First-principles data

Compound, Symmetry, Case, Functional, Remark, Result
AlB3N3P, "P3m1, trigonal", 1 GPa, PBE, -, DOS near EF (about ±0.2 eV) 0.091 states/eV per atom
Ni2RuGe6, "P-3m1, trigonal", -, LAK, doubtful, DOS near EF (about ±0.2 eV) 0.369 states/eV per atom
L12 TaIr3, Pm-3m, "+2.25% biaxial strain in the (001) plane, other dimensions held", LDA, -, DOS near EF (about ±0.2 eV) 0.409 states/eV per atom; average band velocity magnitude at EF 5.678 10⁵ m/s
TaTeSe, -, "2D slab, uniaxial ΔL/L0 = +0.8% along the in-plane direction orthogonal to a shortest lattice vector", r2SCAN, -, DOS near EF (about ±0.2 eV) 0.843 states/eV per atom; elastic strain energy 0.478 meV/atom; uniaxial stress as force per unit width (positive for tension) 0.662 N/m